TiCo (Pm-3m) by PBEsol → density of states N(E) averaged over approximately E_F ± 0.2 eV 1.066 states/eV per atom, spin polarization near the Fermi level 16.33 %, largest single-site spin moment (m_max) 0.750 Bohr magnetons
AlCu (Pm-3m), at 2 GPa by r²SCAN → density of states N(E) averaged over approximately E_F ± 0.2 eV 0.283 states/eV per atom
NiPtCoFe (Pmmm), +0.75% uniaxial strain along [010] by PBEsol → density of states N(E) averaged over approximately E_F ± 0.2 eV 0.730 states/eV per atom, spin polarization near the Fermi level -42.20 %, largest single-site spin moment (m_max) 2.837 Bohr magnetons, ΔE vs. the undeformed cell 0.329 meV atom⁻¹, applied uniaxial stress (σ > 0 for tension) 1.355 GPa
In2CuTe4 (I-4), -1% biaxial strain in the (100) plane by PBEsol → density of states N(E) averaged over approximately E_F ± 0.2 eV 0.509 states/eV per atom, ΔE vs. the undeformed cell 0.859 meV atom⁻¹, ⟨σ_∥⟩ (tension positive) -0.367 GPa